Computed values

Nb2CoIrNi8 (P-4m2, tetragonal)
functional: SevenNet-l3i5 (machine-learned potential)
enthalpy of formation: -0.2 eV/atom